Calculations on an As dangling bond (backed by one As, one Ga and one In) near the interface of Al2O3 on As-terminated In0.5Ga0.5As(001) (1.4 Å into the In0.5Ga0.5As from interface 2, the lower As-terminated (001) face of In0.5Ga0.5As against Al2O3, total charge 0, reaction: As-H → bare As + H in a nearby bond) with HISS (remark: one path at one site in one model; the bonds that change differ from those named; not checked against measurements) yield an energy of the transition state relative to the neutral passivated site alone of 1.18 eV and an energy of the final state relative to the neutral passivated site alone of -0.48 eV.